DFT results

At the HSE06+rVV10 on r2SCAN+rVV10 geometries level, isolated Sn atom on a suspended pristine 1T-PtSe2 monolayer (where it lands, in a periodic sheet of 48 atoms) shows a top filled electronic level, measured from the vacuum level on the side where the atom sits of -4.95 eV and an E_LUMO − E_vac (atom side) of -4.21 eV.
According to HSE06+rVV10 on r2SCAN+rVV10 geometries, W/1H-MoTe2 free-standing monolayer with one Te2 double vacancy, both Te atoms of a column removed (one W atom) (where it lands, in a periodic sheet of 61 atoms) has a top filled electronic level, measured from the vacuum level on the side where the atom sits of -5.04 eV and an E_LUMO − E_vac (atom side) of -4.09 eV.